Simulation summary

Task: estimate the rev-vdW-DF2//r2SCAN+rVV10 result for the reaction Ru(EtCp)(dmpd) → C14H19Ru* + H* (by C-H scission; Ru(EtCp)(dmpd) = (2,4-dimethylpentadienyl)(ethylcyclopentadienyl)ruthenium) at a full inhibitor layer of 3-hexyne (bound by hexyne → C6H9* + ½ H2; 3.2 per nm²) on bare Ru(0001) (1.57 nm² cell) (remark: not checked against measurements; a product has no bond to the surface, and might desorb).
Answer: reaction energy from the separated reactants to the adsorbed products 0.77 eV

Task: estimate the optB88-vdW//rev-vdW-DF2 result for the conversion of adsorbed CH₃CH₂C(O)CHCHCCHCH and adsorbed oxygen into adsorbed CH₃CH₂C(O)CCHCCHCH and adsorbed OH on Mo(110) (remark: not checked against measurements).
Answer: reaction energy with each species adsorbed separately 0.68 eV

Task: estimate the optB88-vdW//r2SCAN+rVV10 result for the reaction O-H* + Hf(MeCp)2Me(OMe) → O-Hf(MeCp)2Me* + MeOH (Hf(MeCp)2Me(OMe) = methoxo(methyl)bis(methylcyclopentadienyl)hafnium) at a full inhibitor layer of butylphosphonic acid (bound by BuPO3H2 + OH* → PC4H10O3* + H2O; 3.4 per nm²) on amorphous SiO2 with 4.1 OH per nm² (1.45 nm² cell) (remark: not checked against measurements; one patch of a glass that a learned potential made; the separated products may be too high; the slab has a lower form).
Answer: ΔE, separated reactants → separated products 1.99 eV

Q: What does HSE06-D3(BJ)//r2SCAN+rVV10 give for the etch step H(g) → H (on the site's own Si), with the surface's Ge-Si parted (the first reaction of H• near the Si-Ge dimer bond of (*Ge)2(*GeH)SiH; Ge in place of three of the site's Si neighbours) on Si(100)-(2×1), with one H on each dimer atom (1.18 nm² cell) (remark: not checked against measurements)?
A: The reaction energy relative to the separated reactants is -1.07 eV.

Q: What does PBE0-D3(BJ) on r2SCAN+rVV10 geometries give for the reaction Si-N + H2 → Si-H + H-N of one molecule with one Si-N bond in amorphous phase of Si₂N₂O (for cleavage of one 1.88 Å bond chosen for its low transition- and final-state energies, with attack on Si bound to 4 N and the leaving N bridging 3 Si at 89° and 156° to the cleaved bond) (remark: the same calculation in r2SCAN+rVV10 missed its lab check on reaction energies; a learned potential made the glass)?
A: The Δ_rE relative to the infinitely separated molecule and glass, negative if exoergic is -0.94 eV.

Q: What does r2SCAN+rVV10//rev-vdW-DF2 give for CH₂NH₂(ads) → CH₂(ads) + NH₂(ads) on C49-TiSi₂(021) (Si termination, a < c < b) (remark: not checked against measurements)?
A: The reaction energy with each species adsorbed separately is -0.91 eV.

Q: What does rev-vdW-DF2//r2SCAN+rVV10 give for the reaction Al (adatom) + Ga (top layer) → Al (top layer) + Ga (adatom) (an adatom's exchange into the top layer) on clean (110)-oriented GaP surface (A = 1.25 nm² per surface cell) (remark: not checked against measurements)?
A: The reaction energy is -0.71 eV.

Task: estimate the r2SCAN+rVV10 result for the reaction N-H* + Hf(NMe2)4 → N-Hf(NMe2)3* + HNMe2 (Hf(NMe2)4 = tetrakis(dimethylamido)hafnium) at a full inhibitor layer of (dimethylamino)trimethylsilane (bound by SiMe3(NMe2) + H* → SiC3H9* + C2H7N; 2.0 per nm²), less one molecule per cell, on β-Si3N4(0001) with 6.0 OH and 6.0 NH per nm² (1.50 nm² cell) (remark: not checked against measurements; other bonds change too; the slab has a lower form).
Answer: ΔE, separated reactants → separated products -0.60 eV

Task: estimate the optB88-vdW//rev-vdW-DF2 result for CHCO(ads) → CHC(ads) + O(ads) on the Rh(111) surface (remark: not checked against measurements).
Answer: reaction energy with each species adsorbed separately 0.32 eV

Q: What does HSE06-D3(BJ)//r2SCAN+rVV10 give for the reaction MoCl5 → MoCl4* + Cl* at a full inhibitor layer of (dimethylamino)trimethylsilane (bound by SiMe3(NMe2) + H* → SiC3H9* + C2H7N; 3.4 per nm²) on amorphous TiO₂ surface with an OH density of 4.1 nm⁻² (A = 1.46 nm² per cell) (remark: not checked against measurements; one patch of a glass that a learned potential made)?
A: The reaction energy from the separated reactants to the adsorbed products is -0.72 eV.

Task: estimate the optB88-vdW//rev-vdW-DF2 result for the reaction CH3C(CH3)N* → CH3C(CH2)N* + H* on Ni(111) (remark: not checked against measurements).
Answer: reaction energy with each species adsorbed separately 0.20 eV

Q: What does optB88-vdW//rev-vdW-DF2 give for the RuF₅* + AlCl₂* → RuF₄* + AlCl₂F* step on the (100) surface of RuAl with Al termination (remark: this method puts whole depositions too far uphill)?
A: The reaction energy with each species adsorbed separately is -2.68 eV.

Q: What does rev-vdW-DF2//r2SCAN+rVV10 give for the etch step HCl(g) → Cl (on 2 Hf) + H (on 1 O) (HCl splitting its H-Cl bond, starting over Hf and O) on adsorbate-free m-HfO₂(001) (surface area of 1.06 nm² per cell) (remark: not checked against measurements; the surface is metastable, as it has a lower form)?
A: The reaction energy relative to the separated reactants is -1.99 eV.

Task: estimate the RPBE//rev-vdW-DF2 result for CHNH* -> HCN* + H* on γ-TiAl(110) with Al termination (remark: not checked against measurements).
Answer: reaction energy with each species adsorbed separately -0.72 eV

Q: What does ωB97M-V//r2SCAN+rVV10 give for the reaction Br* + H* → HBr(g) (recombinative desorption) at two neighbouring atoms of a step's edge (Si-Br and Si-H) on otherwise H-covered 4H-SiC(000-1) with bilayer steps (2.62 nm² cell) (remark: not checked against measurements)?
A: The E_rxn, adsorbed final state, no desorption is 4.38 eV.

Task: estimate the optB88-vdW//rev-vdW-DF2 result for the reaction of Ni(tmeda)Cl₂* with Al(CH₃)₃* to form Ni(tmeda)Cl* and Al(CH₃)₃Cl* on Al/Ni-terminated NiAl(110) (tmeda: tetramethylethylenediamine) (remark: this method puts whole depositions too far uphill).
Answer: reaction energy with each species adsorbed separately -0.75 eV